Calculated properties

A ruthenium interstitial in sapphire (Al$_2$O$_3$) (charge -2, atom: O with 4 Al at 1.80 to 2.33 Å, 1 Ru at 2.03 Å and 2 O at 2.20 to 2.28 Å, part of the defect) was studied in HSE06 ΔSCF on r2SCAN geometries (remark: such values missed their lab check), where its O 1s core-level shift (CLS) referenced to the ideal bulk crystal equals -2.42 eV. An O atom (bonded to 1 Si at 1.65 Å, 1 Zr at 2.25 Å and 1 Hf at 2.35 Å; 0.9 Å into the amorphous Hf0.5Zr0.5O2 from the interface) in a stack of amorphous Hf0.5Zr0.5O2 on amorphous SiO2 was studied in r2SCAN ΔSCF on HSE06 geometries (remark: atoms' shifts narrowly missed their lab check; one small model of the interface), where its ΔE$_B$(O 1s) referenced to the average line position inside the a-Hf$_{0.5}$Zr$_{0.5}$O$_2$ layer equals 0.92 eV. Within HSE06 ΔSCF on r2SCAN+rVV10 geometries, an O atom (in C2H4O; bonded to C, and to Si of the surface; accepting an H bond from O) of reacted MeCHO (turned into C3H7O (with CH3 from the slab, on Si)) on trimethylsilylated α-cristobalite SiO$_2$(101) (2.4 OSiMe3/nm², 2.4 OH/nm²) (adsorbate coverage of 0.61 per nm²) (remark: not checked against measurements; one of several forms of this termination; other products may be lower) is found to have a core-level O 1s binding-energy shift (relative to O bonded to C in gaseous MeCHO) of -1.55 eV. Within HSE06 ΔSCF on r2SCAN geometries, magnesium substituting for zinc paired with a missing gallium atom in ZnGaInO$_4$ in P2/m, no. 10 (Ga and Zn ordered in rows, charge -3, atom: O with 1 Ga at 1.79 Å, 1 Zn at 1.88 Å and 1 Mg at 1.99 Å, 2.0 Å from the defect) (remark: such values missed their lab check) is found to have an O 1s core-level shift relative to the same site in the perfect crystal of -2.21 eV and an O 1s BE shift referenced to the mean over O sites in the pristine host of -1.94 eV. An O atom (neighbours Zn at 1.83 Å (which has 3 O), Ga at 1.85 Å (4 O), Zn at 1.95 Å (5 O); 3.48 Å from the defect) at an O vacancy (charge +2; the missing O was bonded to 1 Ga and 2 Zn; nearest metals Zn at 2.4 Å, Zn at 2.5 Å, Ga at 3.0 Å, Zn at 3.6 Å and Zn at 3.6 Å) in In-Ga-Zn oxide (amorphous, 1:1:2 metal atomic ratio) was studied in HSE06 ΔSCF on r2SCAN geometries (remark: not checked against measurements; a learned potential made the glass; without the cell's charged background, about 0.2 eV higher per unit of positive charge), where its O 1s core-level binding energy shift relative to the O average in the defect-free film equals -0.10 eV. An O atom (neighbours Ga at 1.87 Å (which has 4 O), Zn at 1.91 Å (3 O), Zn at 2.07 Å (4 O), Zn at 2.10 Å (4 O); 2.84 Å from the defect) at an O vacancy (charge +2; the missing O was bonded to 4 Zn; nearest metals Zn at 1.9 Å, Zn at 2.4 Å, Zn at 2.7 Å, Zn at 2.8 Å and Ga at 3.1 Å) in amorphous Ga-Zn oxide (Ga:Zn = 1:5) was studied in LAK ΔSCF on r2SCAN geometries (remark: not checked against measurements; a learned potential made the glass; includes a lasting rearrangement of the glass; without the cell's charged background, about 0.2 eV higher per unit of positive charge), where its O 1s core-level binding energy shift relative to the O average in the defect-free film equals 0.52 eV. An O atom (bonded to 1 Si at 1.61 Å and 2 La at 2.37 to 2.44 Å; 0.2 Å into the amorphous HfO2 from the SiO2/HfO2 interface nearest the channel's upper face) in a stack of lanthanum-doped HfO$_2$/SiO$_2$ on (001) silicon was studied in PBEsol ΔSCF on HSE06 geometries (remark: atoms' shifts narrowly missed their lab check; one small model of the interface; includes this model's interface dipole), where its O 1s core-level shift relative to the mean binding energy inside the amorphous SiO$_2$ on the channel's top face equals -1.58 eV, its initial-state component of the O 1s binding-energy shift, referenced to the average peak position inside the a-SiO$_2$ on the channel's top surface equals -0.85 eV and its final-state contribution to the O 1s core-level shift relative to the mean line inside the amorphous SiO$_2$ on the upper face of the channel equals -0.73 eV. An O atom (in CO2; bonded to C) of reacted CO2 (turned into C2H3O2 (with CH3 from the slab, on Si)) on CH$_3$-terminated Si(111) (one CH$_3$ per surface Si atom) (adsorbate coverage of 0.87 per nm²) was studied in r2SCAN ΔSCF on r2SCAN+rVV10 geometries (remark: not checked against measurements; other products may be lower; less sure, as electrons probably drifted into a level that the hole pulls down), where its O 1s BE shift (reference: O attached to C in CO$_2$ vapor) equals -5.68 eV and its final-state contribution to the O 1s core-level shift relative to O bonded to C in gas-phase CO$_2$ equals -3.03 eV.